Simulation summary

Compound, Symmetry, Theory, Principal EFG component V_zz at the Mn site [×10²¹ V/m²], EFG asymmetry (Mn), Mn NQCC (absolute value) [MHz], Highest-frequency Mn NQR line [MHz]
Ti4MnRu3, P4/mmm, DFT (r2SCAN), -0.57, 0.00, 4.55, 1.37